Computed values

rhombohedral HfZr2S3 (R32, rhombohedral) by optB88-vdW (remark: doubtful: it includes the strain energy of another functional's geometry) -> enthalpy of mixing ΔH_mix from the P-6m2 end members HfS and ZrS -6.334 meV per atom